Q: What does GGA-PBE give for rhombohedral ordered Sn0.1Si0.9 (R3m)?
A: The volume is 21.8 Å³/atom.